| formula | space group | theory | heat of formation [eV per atom] |
|---|---|---|---|
| RbAuS | P-6m2 | r2SCAN+rVV10 | -0.71 |
| Ra2BaI6 | P-3m1 | r2SCAN+rVV10 | -2.04 |
| Fe3CoAs2 | P4mm | r2SCAN meta-GGA | -0.03 |
| CrBrCl2 | C2/m | r2SCAN+rVV10 | -1.42 |